| Formula | Case | Theory | Remark | Quadrupole coupling C_Q of ¹⁷O [MHz] |
|---|---|---|---|---|
| amorphous InGaZnO4 of low density (4.75 g/cm³) | O atom (bonded to 2 In and 1 Ga; 3.21 Å from the defect) at interstitial H (charge -1; as H on metal; nearest metals Ga at 1.6 Å, Ga at 2.0 Å, Ga at 2.8 Å, Zn at 3.3 Å and In at 3.4 Å) | HSE06 on r²SCAN geometries | such values missed their lab check; a learned potential made the glass; usually not the lowest form at this charge | 5.33 |